Computed values

According to r²SCAN, an In atom (bonded to 6 O; to 5 O without the defect; 2.81 Å from the defect) at interstitial H (charge +1; as a hydroxyl; nearest metals Zn at 2.5 Å, Ga at 2.5 Å, In at 2.6 Å, In at 2.8 Å and In at 2.9 Å) in In-Ga-Zn oxide (amorphous, 3:1:2 metal atomic ratio) (remark: such values missed their lab check, which had only other elements; a learned potential made the glass) has a quadrupole coupling C_Q of ¹¹⁵In of -107 MHz and a field-gradient asymmetry η of 0.57.